{"formula": "Li9(CN2)4(N3)", "sg": "I-4", "xc": "r2SCAN meta-GGA", "energy of formation [eV/atom]": -0.6}
{"formula": "PaPtSi", "sg": "I41md", "xc": "r2SCAN meta-GGA", "energy of formation [eV/atom]": -1.0}